Simulation summary

PbMgS2 [C2/m, monoclinic] was studied in r²SCAN+rVV10, where its mean distance between the magnesium site and the 3 closest atoms equals 2.653 angstrom.